With HSE06, we obtain for a sheet of tetradymite-type Sb2SeTe2 (R-3m) (1 layer) an ionization potential of 5.13 eV. With LDA, we obtain for a sheet of SnO (Pmn21) (4 layers) an ionization potential of 5.12 eV. In experiments on SnO (P4/nmm), the ionisation energy is 4.65 eV (film, p-type, measured in air, photoelectron spectroscopy in air). With LAK, we obtain for a nanosheet of Sc2Ge2S5 (#164) (1 layer) an ionization potential of 6.19 eV. Calculations on the (100) surface of GaIn2As3 (#44) (8.4 Å film) with HSEsol yield an ionization potential of 5.36 eV. With PBE0@PBE, we obtain for the (11-20) surface of PbCaTe2 (#166) (4.5 Å film) an ionization potential of 5.79 eV. Calculations on the (11-20) surface of SrAs2O6 (#162) (4.9 Å film) with PBEsol yield an ionization potential of 6.59 eV. With LDA, we obtain for the (11-20) surface of ZnCdMg2O4 (#156) (8.2 Å film) an ionization potential of 5.91 eV. With PBEsol, we obtain for the (100) surface of MgCdZn3Se5 (Imm2) (8.2 Å film) an ionization potential of 5.74 eV. With r2SCAN, we obtain for the (110) surface of AlSb (13.2 Å film) an ionization potential of 5.08 eV. Experimentally, it has an ionisation energy of 5.15 eV (single crystal, (110) face, photoelectric threshold). With PBEsol, we obtain for the (100) surface of TiZrO4 (#12) (15.4 Å film) an ionization potential of 6.06 eV. Calculations on the (010) surface of β-Ga2Se3 (Cc) (5.8 Å film) with PBE yield an ionization potential of 5.49 eV. With BLYP, we obtain for the (001) surface of B1 CaSe (14.9 Å film) an ionization potential of 4.58 eV. With LAK, we obtain for the (11-20) surface of Mg3P2 (#164) (10.3 Å film) an ionization potential of 4.63 eV. Calculations on the (010) surface of sinoite (Si2N2O) (5.5 Å film) with r2SCAN yield an ionization potential of 6.62 eV. With LDA, we obtain for a nanosheet of Bi2Te2Se (#166) (3 layers) an ionization potential of 5.08 eV. Calculations on a (010) thin film of AlGa2AsSb2 (about 9 Å thick ({100} on the underlying tetragonal axes)) with PBE yield an ionization potential of 4.65 eV.